Computed values

Q: What does r2SCAN meta-GGA give for the Mössbauer signal from 121Sb nuclei in cubic O$_{12}$Pr$_{3}$Sb$_{5}$ (space group I$\bar{4}$3m, No. 217)?
A: The mean isomer shift δ with respect to InSb is -2.90 mm/s.

Q: What does r2SCAN meta-GGA give for the Mössbauer signal from 121Sb nuclei in tetragonal AuLa$_{2}$Pt$_{4}$Sb$_{3}$ (space group P$\bar{4}$m2, No. 115)?
A: The mean isomer shift δ with respect to InSb is 1.88 mm/s.

Q: What does r2SCAN+rVV10 give for the Mössbauer signal from 121Sb nuclei in monoclinic Ag$_{3}$BaSb$_{2}$ (space group C2/m, No. 12)?
A: The mean isomer shift δ with respect to InSb is 0.44 mm/s.

Task: estimate the r2SCAN+rVV10 result for the Mössbauer signal from 121Sb nuclei in monoclinic CsSb$_{2}$ (space group C2/m, No. 12).
Answer: mean isomer shift δ with respect to InSb -1.65 mm/s

Task: estimate the r2SCAN+rVV10 result for the Mössbauer signal from 121Sb nuclei in trigonal PSb$_{4}$Te$_{7}$ (space group P$\bar{3}$m1, No. 164).
Answer: mean isomer shift δ with respect to InSb -5.60 mm/s

Task: estimate the r2SCAN meta-GGA result for the Mössbauer signal from 121Sb nuclei in monoclinic Pt$_{2}$Sb$_{2}$ScY (space group Pm, No. 6).
Answer: mean isomer shift δ with respect to InSb 1.72 mm/s

Task: estimate the r2SCAN meta-GGA result for the 121Sb Mössbauer spectrum of FeCoSb6 (space group C2/m).
Answer: mean isomer shift δ with respect to InSb -0.67 mm/s

Q: What does r2SCAN+rVV10 give for the Mössbauer signal from 121Sb nuclei in monoclinic AgFeSb$_{6}$ (space group C2/m, No. 12)?
A: The mean isomer shift δ with respect to InSb is -1.26 mm/s.

Task: estimate the r2SCAN meta-GGA result for the 121Sb Mössbauer spectrum of YVSb3 (space group Pbcm).
Answer: mean isomer shift δ with respect to InSb -0.16 mm/s

Task: estimate the r2SCAN+rVV10 result for the Mössbauer signal from 121Sb nuclei in monoclinic In$_{2}$Sb$_{3}$Sn (space group Cc, No. 9).
Answer: mean isomer shift δ with respect to InSb -0.39 mm/s

Task: estimate the r2SCAN meta-GGA result for the Mössbauer signal from 121Sb nuclei in tetragonal Ba$_{2}$Ir$_{3}$PdSb$_{4}$ (space group P$\bar{4}$m2, No. 115).
Answer: mean isomer shift δ with respect to InSb 1.41 mm/s

Task: estimate the r2SCAN+rVV10 result for the Mössbauer signal from 121Sb nuclei in orthorhombic SSb$_{2}$Te$_{2}$ (space group Pnma, No. 62).
Answer: mean isomer shift δ with respect to InSb -5.11 mm/s

Q: What does r2SCAN+rVV10 give for the Mössbauer signal from 121Sb nuclei in tetragonal Au$_{4}$Ba$_{2}$GeSb$_{3}$ (space group P$\bar{4}$m2, No. 115)?
A: The mean isomer shift δ with respect to InSb is -0.01 mm/s.

Q: What does r2SCAN meta-GGA give for the Mössbauer signal from 121Sb nuclei in tetragonal Ba$_{2}$PdRh$_{3}$Sb$_{4}$ (space group P$\bar{4}$m2, No. 115)?
A: The mean isomer shift δ with respect to InSb is 1.04 mm/s.

Q: What does r2SCAN+rVV10 give for the Mössbauer signal from 121Sb nuclei in tetragonal AgBaSb$_{2}$ (space group P4/nmm, No. 129)?
A: The mean isomer shift δ with respect to InSb is -0.55 mm/s.

Task: estimate the r2SCAN+rVV10 result for the 121Sb Mössbauer spectrum of C10H8Cl2N2O3S2Sb2 (space group P-1).
Answer: mean isomer shift δ with respect to InSb -4.72 mm/s

Q: What does r2SCAN meta-GGA give for the Mössbauer signal from 121Sb nuclei in tetragonal La$_{2}$Rh$_{4}$Sb$_{3}$Zr (space group P$\bar{4}$m2, No. 115)?
A: The mean isomer shift δ with respect to InSb is 2.36 mm/s.

Q: What does r2SCAN+rVV10 give for the Mössbauer signal from 121Sb nuclei in orthorhombic AsSbSn (space group Imm2, No. 44)?
A: The mean isomer shift δ with respect to InSb is -2.44 mm/s.

Task: estimate the r2SCAN meta-GGA result for the 121Sb Mössbauer spectrum of KSbF5 (space group Cm).
Answer: mean isomer shift δ with respect to InSb 3.08 mm/s

Q: What does r2SCAN+rVV10 give for the Mössbauer signal from 121Sb nuclei in orthorhombic Pt$_{4}$Sb$_{4}$Sr$_{3}$ (space group Immm, No. 71)?
A: The mean isomer shift δ with respect to InSb is 1.51 mm/s.

Task: estimate the r2SCAN+rVV10 result for the Mössbauer signal from 121Sb nuclei in tetragonal Ag$_{3}$Ba$_{2}$Sb$_{4}$Zn (space group P$\bar{4}$m2, No. 115).
Answer: mean isomer shift δ with respect to InSb -0.20 mm/s

Q: What does r2SCAN meta-GGA give for the 121Sb Mössbauer spectrum of K3Sb4O10(BO3) (space group P-1)?
A: The mean isomer shift δ with respect to InSb is 8.35 mm/s.

Task: estimate the r2SCAN+rVV10 result for the Mössbauer signal from 121Sb nuclei in monoclinic Bi$_{3}$Sb$_{2}$ (space group Cm, No. 8).
Answer: mean isomer shift δ with respect to InSb -2.08 mm/s

Q: What does r2SCAN meta-GGA give for the Mössbauer signal from 121Sb nuclei in orthorhombic Rh$_{5}$Sb$_{3}$Sr (space group Cmcm, No. 63)?
A: The mean isomer shift δ with respect to InSb is 2.17 mm/s.

Q: What does r2SCAN+rVV10 give for the Mössbauer signal from 121Sb nuclei in orthorhombic ordered Cs$_{0.5}$Na$_{0.5}$Sb (space group Pnma, No. 62)?
A: The mean isomer shift δ with respect to InSb is -0.62 mm/s.

Task: estimate the r2SCAN meta-GGA result for the Mössbauer signal from 121Sb nuclei in orthorhombic MnS$_{4}$Sb$_{2}$ (space group Pnma, No. 62).
Answer: mean isomer shift δ with respect to InSb -5.45 mm/s

Task: estimate the r2SCAN+rVV10 result for the Mössbauer signal from 121Sb nuclei in tetragonal Sb$_{3}$Sc$_{2}$Zr (space group I4/mmm, No. 139).
Answer: mean isomer shift δ with respect to InSb 1.46 mm/s

Q: What does r2SCAN+rVV10 give for the 121Sb Mössbauer spectrum of Ge5SbTe7 (space group Cm)?
A: The mean isomer shift δ with respect to InSb is -5.26 mm/s.

Q: What does r2SCAN+rVV10 give for the Mössbauer signal from 121Sb nuclei in tetragonal InPd$_{3}$Sb$_{4}$Sr$_{2}$ (space group P$\bar{4}$m2, No. 115)?
A: The mean isomer shift δ with respect to InSb is 0.14 mm/s.

Task: estimate the r2SCAN+rVV10 result for the Mössbauer signal from 121Sb nuclei in orthorhombic La$_{6}$MnSb$_{15}$ (space group Imm2, No. 44).
Answer: mean isomer shift δ with respect to InSb -0.89 mm/s

Q: What does r2SCAN+rVV10 give for the Mössbauer signal from 121Sb nuclei in monoclinic AcLaSb$_{4}$Th$_{2}$ (space group P2/m, No. 10)?
A: The mean isomer shift δ with respect to InSb is 1.27 mm/s.

Q: What does r2SCAN+rVV10 give for the Mössbauer signal from 121Sb nuclei in trigonal Mg$_{5}$MnSb$_{4}$ (space group P3m1, No. 156)?
A: The mean isomer shift δ with respect to InSb is 1.31 mm/s.